Simulation summary

hexagonal La2O3 (space group P-3m1), Fe on La's site, charge +1, spin 3, about Cs symmetry, nucleus: O with 1 Fe at 1.91 Å and 3 La at 2.50 to 2.62 Å, 1.91 Å from the atom with the most spin
functional: r²SCAN on HSE06 geometries
electric quadrupole interaction constant eQV_zz/h of O-17: -1.63 MHz
integrated spin magnetization in the atom's Voronoi volume: 0.207 electrons

corundum (Al2O3), Ga–Cu defect pair (Ga_Al–Cu_i), charge +2, spin 1/2, about C1 symmetry, nucleus: O with 4 Al at 1.89 to 2.10 Å and 1 Cu at 2.00 Å, 2.0 Å from the atom with the most spin
functional: r²SCAN on HSE06 geometries
electric quadrupole interaction constant eQV_zz/h of O-17: 1.87 MHz
integrated spin magnetization in the atom's Voronoi volume: 0.046 electrons

rutile SnO2 (space group P42/mnm), Cr on Sn's site, charge +2, spin 1, about C2v symmetry, nucleus: O with 2 Sn at 2.21 Å and 1 Cr at 2.26 Å, 2.26 Å from the atom with the most spin
functional: r²SCAN on HSE06 geometries
electric quadrupole interaction constant eQV_zz/h of O-17: -11.0 MHz
integrated spin magnetization in the atom's Voronoi volume: 0.811 electrons

HfSiO4 (space group No. 141), Ti–vacancy defect pair (Ti_Hf–V_Si), charge -3, spin 1/2, about Cs symmetry, nucleus: O with 1 Si at 1.62 Å and 2 Hf at 2.26 to 2.27 Å, 2.21 Å from the atom with the most spin
functional: r²SCAN on HSE06 geometries
electric quadrupole interaction constant eQV_zz/h of O-17: -3.89 MHz
integrated spin magnetization in the atom's Voronoi volume: 0.091 electrons